Simulation summary

Calculations on the loss of one H atom from adsorbed CH3CH(CH3)OH to the Mo(110) surface, leaving CH3CH(CH3)O* and H*, at an iodine precoverage of 5.3 atoms per nm² (1.12 nm² cell) with r2SCAN+rVV10//rev-vdW-DF2 (remark: the same calculation in rev-vdW-DF2 missed its lab check on clean surfaces' barriers) yield a forward activation barrier from the adsorbed reactant of 0.50 eV and a ΔE_a,app (covered − clean), with gas-phase reference states of 0.51 eV.
Calculations on an O atom (in HO2; bonded to O, and to 2 Zn of the surface) of the adsorbed product of the step OH* + H2O2 → OOH* + H2O on hydroxyl-covered wurtzite-type ZnO(0001) bearing 5.6 bridge-bonded OH groups per square nanometer (coverage 0.92 per nm²) with PBEsol ΔSCF on r2SCAN+rVV10 geometries (remark: the slab has an unscreened polarization field; the slab's own field lowers the top's lines by roughly 0.2 eV against the substrate's; the product may have lower forms; less sure, as electrons probably drifted into a level that the hole pulls down) yield an O 1s core ionization energy (relative to the vacuum level of the surface with no adsorbate, calibrated using one experimental peak) of 534.83 eV and an O 1s CLS relative to the substrate component of 1.31 eV.
With HSE06 ΔSCF, we obtain for an O atom (bonded to 2 Si at 1.62 Å with an angle of 123°; 4.8 Å from the defect's centre; 5.7 Å into the amorphous SiO2 from the interface) at an O vacancy (charge 0; 3.2 Å into the amorphous SiO2 from the interface) in a stack of a-SiO2-coated a-InGaZnO4 (remark: atoms' shifts narrowly missed their lab check; one small model of the interface) an O 1s core-level shift relative to the same atom in the defect-free structure of -0.03 eV.
With r2SCAN+rVV10 + transition-state theory with a kT/h prefactor, we obtain for an O vacancy near the interface of SiO2 on the ±c polar faces of 4H-SiC (3.1 Å into the amorphous SiO2 from interface 1, the Si face, (0001), of 4H-SiC against SiO2, total charge 0, reaction: Si-Si + HF → Si-F + H-Si) (remark: one path at one site in one model; not checked against measurements) a log10(k_f/s⁻¹) with zero-point energy correction at 125 °C of 6.8, a log10(k_f/s⁻¹) with zero-point energy correction at 400 °C of 9.5, a log10 of the ZPE-corrected reverse rate constant in s⁻¹ at 125 °C of -17.0 and a log10 of the ZPE-corrected reverse rate constant in s⁻¹ at 400 °C of -4.6.
With rev-vdW-DF2, we obtain for the band of the bend of NH bonded to three Al (the highest in wavenumber of 3 such; one mode per cell) at the reacting site after the step N-H* + N-Hf(NH2)3* → (N)2Hf(NH2)2* + NH3 (earlier: HfCl4 binds at N-H and loses Cl as HCl, then NH3 replaces the grafted group's Cl with NH2, releasing HCl (three times)) on AlN(10-10) surface with each top-layer Al capped by one NH2 and each top-layer N by one H (0.9 nm² cell) (remark: the product may have lower forms) a wave number (harmonic) of 1058 cm⁻¹.
With ωB97M-V/SMD//B3LYP-D4, we obtain for aqueous cleavage of the Ge-O bond in Ge(GeH3)3-OGeH3 (cluster model of germanium's native oxide) by HF2⁻ (3 further explicit waters, etchant at 1 mol/L, associative path) (remark: this method missed its lab check) a gas-phase ΔE_el part of the activation Gibbs energy at 25 °C of -37.9 kJ/mol, a continuum solvation correction ΔΔG_solv to the free-energy barrier at 25 °C of 36.2 kJ/mol, a ZPE part of the Gibbs barrier (25 °C) of 6.7 kJ/mol, a thermal enthalpy contribution to the Gibbs free energy of activation at 25 °C of 4.7 kJ/mol and an entropic contribution (−TΔS‡) to the Gibbs free energy of activation at 25 °C of 47.2 kJ/mol.
Calculations on the surface reaction SiH2Cl2* → SiHCl2* + H* on the (100) face of δ-Ni2Si (lattice axes ordered b < a < c) with Ni termination and 22.9 preadsorbed Ni per nm² (1.05 nm² cell) with harmonic transition-state theory on rev-vdW-DF2 (remark: this method missed its lab check on clean surfaces' barriers; the saddle is mainly another motion than the bond's breaking) yield a log10 of the reverse reaction rate per site in s⁻¹ at unit coverages and 300 °C of -5.4 and a log10 γ at 300 °C, γ = reaction probability per gas-surface collision of 0.0.
With HSE06 hybrid DFT, we obtain for the Mn_{Ga}-P_{N} complex in wurtzite gallium nitride (charge +1, spin 3/2, about Cs symmetry, nucleus: Ga with 3 N at 1.92 to 1.93 Å and 1 P at 2.25 Å, 3.72 Å from the atom with the most spin, mean of 2 alike) (remark: the isotropic part lacks core polarization) an A_iso(⁶⁹Ga) of 12.8 MHz and a ⁶⁹Ga anisotropic hyperfine parameter b (A∥ = a + 2b) of 1.33 MHz.
With DD-r2SCAN, we obtain for the C_{Si}-Mg_{Si} complex in alpha-quartz silica (in its lowest form at each charge) (remark: not checked against measurements) an ε(−1/−2) − E_v of 5.19 eV, a linear pressure coefficient of ε(-1/-2) − E_VBM of -127 meV/GPa and a shift per unit pressure of the (-1/-2) trap depth measured from the conduction band edge, E_C − E_T of 256 meV/GPa.
With PBE0-D3(BJ)//ωB97X-D3(BJ), we obtain for gaseous MnCp(CO)(N2)⁻ (doublet, anion of: carbonyl(cyclopentadienyl)(dinitrogen)manganese) (remark: the quartet is spin-contaminated, so the true gap may differ much) an electronic energy of the quartet relative to the doublet of 0.38 eV.
With LC-ωPBE, we obtain for a Ge dangling bond back-bonded to three Ge atoms near the SiO2/Ge(001) interface (0.7 Å into the Ge from interface 1, total charge 0, reaction: Ge• + NH3 → Ge-NH2 + H) (remark: one path at one site in one model; the bonds that change differ from those named; the released atom ends up bonded, not free; more than one step, with one saddle converged; not checked against measurements) a ΔE_TS vs. DB⁰ + NH3(g) of 1.89 eV.
Calculations on the etch step (*N)2(*NH)SiF + HF(g) + HF(g) → (*N)(*NH)SiF2 + *NH + HF(g) (HF breaking the Si-N back bond (to *N), with a second HF as the proton's relay) on amorphous Si3N4 with 4.3 NH2 and 4.3 NH per nm² (at the Si that starts bonded to F at 1.61, N at 1.70, N at 1.78 and N at 1.82 Å, whose 1.78 Å bond breaks, 1.16 nm² cell) with RPBE//r2SCAN+rVV10 (remark: r2SCAN+rVV10 missed its lab check on barriers; a higher saddle may lie on the way; its edge-sharing tetrahedra may be unusually reactive; one patch of a glass that a learned potential made; one site of one small amorphous model; the surface is metastable, as it has a lower form) yield a TS energy relative to isolated reactants of 0.59 eV and a reverse activation barrier with respect to the adsorbed final state of 1.59 eV.
With RPBE ΔSCF on r2SCAN+rVV10 geometries, we obtain for an F atom (in C5HF4O2; bonded to C; one of 4 alike) of reacted hexafluoroacetylacetone (enol) (split into C5HF4O2 (on Ti), 2 × F (on Ti) and H (on Ti)) on bare Ti(0001) (coverage 0.84 per nm²) (remark: its lab check passed, but had no case like this; other products may be lower) a F 1s binding energy (referenced to the Fermi level, calibrated to one measured line) of 687.88 eV.
With r2SCAN meta-GGA, we obtain for Cu-doped Σ9 (114)[1-10] symmetric tilt grain boundary in bcc W (one solute atom per 0.85 nm²) (remark: only its sign was checked against measurements) an effect of solute on work of separation, per solute atom, Rice-Wang (positive = cohesion-enhancing, negative = embrittling), without solute rearrangement to other surface sites of -0.92 eV and a segregation-induced change in ideal work of fracture per unit area, solute staying at its as-cleaved site of -0.17 J m⁻².
With HSE06 hybrid DFT, we obtain for a Ga atom (bonded to 4 N at 1.91 to 1.99 Å; 1.9 Å from the defect's centre; 1.3 Å into the GaN from the interface at the N face (000-1) of GaN) at an N dangling bond (backed by three Ga) (charge 0; spin moment 1 μB; 1.0 Å into the GaN from the interface at the N face (000-1) of GaN) in a stack of Si3N4 on polar GaN surfaces (remark: one small model of the interface) a ground-state IAO charge of Ga of 0.88 e.
With r2SCAN meta-GGA, we obtain for an O vacancy holding two H (charge +2) in amorphous In-Zn oxide (In:Zn = 1:3) (remark: not checked against measurements; a learned potential made the glass; without the cell's charged background, about 0.2 eV higher per unit of positive charge; with the core hole its sign may differ) an O 1s core-level shift ΔE_B in the initial-state approximation, averaged over O within 4 Å of the defect excluding hydroxyl groups and referenced to those atoms without the defect (mean value for 7 sites) of 0.14 eV, a ΔBE(O 1s) (initial state, with defect minus without for the same atoms, mean over non-OH O at r ≤ 4 Å from the defect, min over 7 sites) of 0.06 eV and an initial-state O 1s BE shift (avg. over non-OH O within 4 Å of the defect vs. same atoms without it, max. of 7 sites) of 0.21 eV.
With r2SCAN meta-GGA, we obtain for Be migration by the interstitial mechanism in zinc-blende GaAs (F-43m) (path: the lowest for long-range travel, charge +2) an E_mig of 0.74 eV.
With PBEsol on HSE06 geometries, we obtain for an O vacancy (charge -2; 3.4 Å into the monoclinic HfO2 from the interface; nearest its centre are Hf at 1.8 Å, Hf at 2.0 Å and Hf at 2.1 Å) in a stack of layer of (001)-oriented m-HfO2 with an amorphous SiO2 underlayer (remark: atoms' shifts narrowly missed their lab check; one small model of the interface) an initial-state contribution to the defect-induced O 1s binding-energy shift of an atom 2.8 Å from the defect's center of -0.28 eV, an initial-state ΔBE(O 1s) due to the defect (avg. of 3 atoms, 2.9 Å from defect center) of -0.31 eV, an initial-state contribution to the defect-induced Hf 4f binding-energy shift of an atom 3.1 Å from the defect's center of -0.39 eV, an initial-state contribution to the defect-induced O 1s binding-energy shift of an atom 3.1 Å from the defect's center of -0.37 eV, an initial-state contribution to the defect-induced O 1s binding-energy shift of an atom 3.2 Å from the defect's center of -0.41 eV and an initial-state contribution to the defect-induced O 1s binding-energy shift of an atom 3.4 Å from the defect's center of 0.01 eV.
With DD-PBE0 on HSE06 geometries, we obtain for a Ta_{Al} center in α-alumina (charge -1, spin 3/2, about C3 symmetry, nucleus: Al with 6 O at 1.79 to 2.01 Å, 3.24 Å from the atom with the most spin, mean of 3 alike) (remark: the isotropic part lacks core polarization) an isotropic hyperfine parameter a for ²⁷Al of 4.44 MHz and a ²⁷Al anisotropic hyperfine constant b (A∥ = a + 2b) of 0.46 MHz.
With DD-r2SCAN, we obtain for the Y_{Hf}-V_{O} complex in HZO (No. 7) (an ordered alloy, in its lowest form at each charge) (remark: not checked against measurements) a trace of the relaxation volume tensor for q = +1, E_F at the VBM of 5.5 Å^3, an Ω_rel for q = +1 with E_F at the conduction-band minimum of 7.7 Å^3, a ∂E^f/∂ε_biax, (001) plane, tensile ε > 0, q = +1, E_F = VBM of -59 meV/% and a strain derivative of the defect formation energy under uniaxial tension along [100], charge state +1, Fermi level at the VBM of -33 meV/%.
Calculations on the etch step *OH + *OH → *O + H2O(g) (H2O forming from OH and a neighbouring OH; once the site has reacted with 2 HCl) on clean hexagonal La2O3(0001) (1.20 nm² cell) with transition-state theory on rev-vdW-DF2//r2SCAN+rVV10 (remark: not checked against measurements; other bonds change too; the initial surface may have a lower form; the products lie above the transition state) yield a log10 of the barrier-crossing rate constant in s⁻¹ at 25 °C of -1.4, a log10 of the barrier-crossing rate constant in s⁻¹ at 250 °C of 4.7 and a log10 of the barrier-crossing rate constant in s⁻¹ at 600 °C of 7.8.
Calculations on an extra O atom in amorphous Ta50Si20N30 (mean over cells, without zero-point energy) with r2SCAN meta-GGA (remark: not checked against measurements; a most stable site has a host atom moved to another place, and a lower one may have been missed; the glass itself settled at a site, which makes this unsure; a site's energy may be too low, if the glass itself settled; for H in metallic glasses such barriers are mostly above the measured ones; a learned potential made the glass) yield an E_a for diffusion of 2.52 eV.
With RPBE//rev-vdW-DF2, we obtain for Co(iPr-amd)2 adsorbed on Si-terminated CoSi2(111) precovered with 4.0 I per nm² (1.49 nm² cell, iPr-amd: N,N'-diisopropylacetamidinate) (remark: the same calculation in rev-vdW-DF2 missed its lab check on clean surfaces; may be bound too weakly, as this method favours another spin) an E_ads (negative if bound) of 0.89 eV.
Calculations on a single Fe adatom at an A step (with a square microfacet) of Cu(111) with RPBE (remark: the same calculation in r2SCAN+rVV10 missed its lab check on metal adatoms) yield a step-foot adsorption energy, E_ads = E(slab+atom) − E(slab) − E(atom) of -2.940 eV.
With B2GP-PLYP-D3(BJ)//ωB97X-D3(BJ), we obtain for the gas-phase dissociation Fe(C6H6)(C4H6) → Fe(C6H6) + 1,3-C4H6 (ligand: butadiene) (remark: not checked against measurements; the double hybrid and the other functionals disagree) a BDE at 0 K of 3.83 eV.
Calculations on an O atom (bonded to 3 In and 1 Ga; to 2 In and 1 Ga without the defect; 2.34 Å from the defect) at an O vacancy with two H 3.6 and 3.9 Å away (charge +2; as one H on metal and a hydroxyl; the missing O was bonded to 1 In and 3 Zn; the metals nearest to the vacant site are Zn at 1.7 Å, Zn at 2.2 Å, Zn at 2.2 Å, In at 2.5 Å and Zn at 3.0 Å) in amorphous In-Ga-Zn oxide (In:Ga:Zn = 2:1:3) with r2SCAN meta-GGA (remark: not checked against measurements; a learned potential made the glass; without the cell's charged background, about 0.2 eV higher per unit of positive charge; with the core hole its sign may differ) yield an initial-state ΔBE(O 1s) vs. the O mean in the defect-free film of -0.27 eV and an initial-state chemical shift of the O 1s XPS binding energy from the same atom's defect-free value of 0.19 eV.
Calculations on a kink in the step along [010] on the (100) surface of TiN (Fm-3m) (unreconstructed, from the vicinal (13 -1 3) surface with kinks 6.3 Å apart and terraces 9.1 Å wide, the sort of kink that has 0.5 more N atoms than the crystal and its terraces would have, for the N atom with 3 neighbours within 2.53 Å) with DFT (PBEsol) yield an outward displacement from the bulk position normal to the vicinal surface of -0.04 Å and a mean bond-length relaxation (d − d_bulk)/d_bulk of -7.1 %.
With DFT (PBEsol), we obtain for the rearranged defect that replaces one Al with Cl in Al6Re (No. 63) (remark: not checked against measurements) a formation energy relative to that of off-center Cl on Al's site, at the 8f Al site of -0.30 eV.
Calculations on an Au atom occupying an Ta site in amorphous Ta40W35Si25 (mean over sites) with r2SCAN meta-GGA (remark: a learned potential made the glass) yield a net atomic charge of Au from Bader analysis of -1.05 e, a Bader volume of Au of 19.2 Å^3, a magnetic moment on Au of 0 Bohr magnetons and a distance from Au to its nearest neighbor of 2.52 Å.
Calculations on an ordered monolayer of the carboxylic acid C5H10O2 (R-COOH → RCOO* + H*, R = butyl, H* on a surface anion) on clean rutile SnO2(110) (4.66 molecules per nm², 2 per cell) with BEEF-vdW on rev-vdW-DF2 geometries (remark: not checked against measurements; sensitive to the slab's thickness; not every molecule is bonded to the surface; protons moved, so the layer isn't quite the equation's product) yield an energy change per molecule on reaction of the gas with the uncoated surface (negative if energy is released) of -1.76 eV.
Calculations on the reaction CNH* → NH* + C* on theta-CuAl2(101) with mixed Al/Cu termination with harmonic transition-state theory on r2SCAN+rVV10//rev-vdW-DF2 (remark: the same calculation in rev-vdW-DF2 missed its lab check on barriers; the surface itself rearranges) yield a log10 of the reverse reaction rate per site in s⁻¹ at unit coverages and 300 °C of -0.4.
Calculations on an In atom (bonded to 5 O; to 4 O without the defect; 2.99 Å from the defect) at an O vacancy (charge +2; the missing O was bonded to 3 In; nearest metals In at 2.3 Å, In at 2.5 Å, In at 3.0 Å, In at 3.6 Å and In at 3.7 Å) in amorphous In-Zn oxide (In:Zn = 5:1) with HSE06 on r2SCAN geometries (remark: such values missed their lab check, which had only other elements; a learned potential made the glass; includes a lasting rearrangement of the glass) yield a C_Q(¹¹⁵In) of -305 MHz.